DFT results

MgTi$_4$Ir$_5$ (P4/mmm) | DFT (r2SCAN) | Fermi-level density of states g(E$_F$) in the presence of SOC: 0.59 per eV per atom | binding energy per atom relative to free atoms (SOC included): 6.10 eV atom⁻¹
La$_2$Au$_3$GaAl$_4$ (P-4m2) | DFT (r2SCAN) | Fermi-level density of states g(E$_F$) in the presence of SOC: 0.38 per eV per atom
Rh6IrAl (P4/mmm) | DFT (r2SCAN) | Fermi-level density of states g(E$_F$) in the presence of SOC: 0.80 per eV per atom | binding energy per atom relative to free atoms (SOC included): 5.47 eV atom⁻¹
Hf4ZrRh5 (P4/mmm) | DFT (r2SCAN) | Fermi-level density of states g(E$_F$) in the presence of SOC: 0.78 per eV per atom | binding energy per atom relative to free atoms (SOC included): 6.47 eV atom⁻¹
Y$_2$Rh$_2$Sb (Immm) | DFT (r2SCAN) | Fermi-level density of states g(E$_F$) in the presence of SOC: 0.39 per eV per atom
Y$_4$Sn$_2$C (I4/mmm) | DFT (r2SCAN) | Fermi-level density of states g(E$_F$) in the presence of SOC: 0.06 per eV per atom
Sc$_3$Au$_2$In$_3$ (P-62m) | DFT (r2SCAN) | Fermi-level density of states g(E$_F$) in the presence of SOC: 0.50 per eV per atom
Ti$_4$C$_2$BiSb (P-6m2) | DFT (r2SCAN) | Fermi-level density of states g(E$_F$) in the presence of SOC: 0.70 per eV per atom
La$_5$Sc$_4$Au$_4$ (I4/m) | DFT (r2SCAN) | Fermi-level density of states g(E$_F$) in the presence of SOC: 0.90 per eV per atom
Pd6PtGa2 (Fmmm) | DFT (r2SCAN) | Fermi-level density of states g(E$_F$) in the presence of SOC: 0.46 per eV per atom
Y3ScSb2 (Ibam) | r2SCAN+rVV10 | Fermi-level density of states g(E$_F$) in the presence of SOC: 0.63 per eV per atom
Pd$_4$Au$_3$Pb (I4/mmm) | DFT (r2SCAN) | Fermi-level density of states g(E$_F$) in the presence of SOC: 0.41 per eV per atom
La2SnSb4 (P-4m2) | r2SCAN+rVV10 | Fermi-level density of states g(E$_F$) in the presence of SOC: 0.32 per eV per atom
La$_5$Au$_3$Al$_{17}$ (I4mm) | DFT (r2SCAN) | Fermi-level density of states g(E$_F$) in the presence of SOC: 0.27 per eV per atom
Sc$_4$HfZn$_5$ (P4/mmm) | DFT (r2SCAN) | Fermi-level density of states g(E$_F$) in the presence of SOC: 0.72 per eV per atom | binding energy per atom relative to free atoms (SOC included): 3.31 eV atom⁻¹
Sc$_5$Mg$_2$Ir$_2$In (P4/mbm) | DFT (r2SCAN) | Fermi-level density of states g(E$_F$) in the presence of SOC: 0.72 per eV per atom
Mg$_3$Au$_2$Al (Immm) | DFT (r2SCAN) | Fermi-level density of states g(E$_F$) in the presence of SOC: 0.30 per eV per atom
Sc6SnSb2Se3 (C2/m) | DFT (r2SCAN) | Fermi-level density of states g(E$_F$) in the presence of SOC: 0.37 per eV per atom
Au$_2$Ge$_2$Bi (I4/mmm) | DFT (r2SCAN) | Fermi-level density of states g(E$_F$) in the presence of SOC: 0.34 per eV per atom
CaPd$_3$Sn$_2$ (C2/m) | DFT (r2SCAN) | Fermi-level density of states g(E$_F$) in the presence of SOC: 0.46 per eV per atom
Ag$_2$Au$_2$In (C2/m) | DFT (r2SCAN) | Fermi-level density of states g(E$_F$) in the presence of SOC: 0.27 per eV per atom
VW$_8$ (I4/mmm) | DFT (r2SCAN) | Fermi-level density of states g(E$_F$) in the presence of SOC: 0.34 per eV per atom | binding energy per atom relative to free atoms (SOC included): 7.31 eV atom⁻¹
TcTeS (F-43m) | DFT (r2SCAN) | Fermi-level density of states g(E$_F$) in the presence of SOC: 0.04 per eV per atom
CoPt2 (Cm) | DFT (r2SCAN) | Fermi-level density of states g(E$_F$) in the presence of SOC: 0.79 per eV per atom | binding energy per atom relative to free atoms (SOC included): 5.01 eV atom⁻¹